Simulation summary

According to PET-OMat-S (machine-learned potential), a neutral I vacancy in Rb2ThCl2I4 in C2/m (36-atom cell, from the pure elements) has a formation energy of 2.31 eV.
According to r²SCAN, Sr₂Pd₄BiSb in C2/c, monoclinic has a volume of 24.2 Å³ per atom.
According to HSE06, a neutral B interstitial in Hf3C2Sn in P63/mmc (36-atom cell, from the pure elements) (remark: doubtful: it includes the strain energy of another functional's geometry) has a formation energy of 3.08 eV.
At the r²SCAN+D3(BJ) level, ZrSnPt₃Se₁₀ in P3m1, trigonal shows a density of states within about 0.4 eV of the Fermi level of 0.137 states/eV per atom.
According to HSE06, SrGa₆ in P4/mmm, tetragonal has a calculated band gap of 0.00 eV.
At the PBEsol level, TiZrCoSi₂ in F222, orthorhombic (remark: doubtful: it relaxed to a cell whose proportions differ from the given one's by over 8%) shows a longitudinal speed of sound in a polycrystal of 6.343 km/s, a transverse speed of sound in a polycrystal of 3.049 km/s and an elastic Debye temperature of 414.2 K.
At the r²SCAN+D4 level, a sheet of SbSe2 in C2/m (4 layers) shows an ionization potential of 4.95 eV.
According to PBEsol+DMFT, a neutral Ta vacancy (next to 4 Mo and 10 Ta) in Ta3Mo in P4/nmm (32-atom cell) has a largest lasting moment of a d shell in the paramagnet of 0.127 μB and a largest instantaneous moment of a d shell of 1.747 μB.
At the HSE06 level, ordered Ta₀.₇₅Nb₀.₂₅Ru in P4/mmm, tetragonal shows a density of states within about 0.4 eV of the Fermi level of 0.595 states/eV per atom.
According to r²SCAN, MnSe (manganese monoselenide) in I-4m2, tetragonal has a largest spin moment on one atom of 4.382 μB.
At the PBEsol level, N substituting for O (next to 3 Ga) in ScInGa2O6 in Cm (1 in 18) shows a net spin moment of the cell of 1 μB and a largest spin moment on one atom of 0.680 μB.
At the r²SCAN level, the (110) VCr surface in Imma, orthorhombic (4.7-Å-thick slab) shows a density of states within about 0.2 eV of the Fermi level of 1.074 states/eV per atom.
At the r²SCAN level, a substitutional hafnium impurity at the tantalum site (Hf_Ta) in Ta₂Nb₄VN₇ in P-6m2, hexagonal (with 25% hafnium) shows a lattice constant a of 2.933 Å, a lattice constant c of 19.92 Å, a mean distance from the doped site to its 6 nearest neighbours of 2.266 Å and a change in volume per atom of 0.610 %.
According to LDA, a substitutional antimony impurity at the magnesium site (Sb_Mg) in sodalite-type Mg₄P₆N₁₂S (substituted fraction x = 1/8) has a net spin moment of the cell of 1 μB and a largest spin moment on one atom of 0.865 μB.
According to PBEsol, CoNiTe₄ in C2/m, monoclinic (remark: doubtful) has a formation energy of -0.26 eV per atom.
According to vdW-DF2, the (010) ZrRhGe surface in Pnma, orthorhombic (6.0-Å-thick slab) (remark: doubtful: the cells may differ in a second way, such as a distortion that only some of them made, so their differences needn't come from the stated change) has a work function of 4.13 eV.